Calculated properties

[DFT (r2SCAN)] Al2GaPAs2 [Imm2] (remark: doubtful: it includes the strain energy of another functional's geometry): ΔH_mix relative to Ga₃PAs₂ (Imm2) and Al₃PAs₂ (Imm2) = 6.746 meV atom⁻¹